First-principles data

Q: What does r2SCAN give for tetragonal HgMgSe2 [I-42d]?
A: The lowest q = 0 optical phonon frequency ν_opt (minus sign if imaginary) is 27.99 1/cm.

Q: What does HSE03 give for monoclinic SnPb3S4 [C2/m]?
A: The calculated bandgap energy is 0.4 eV.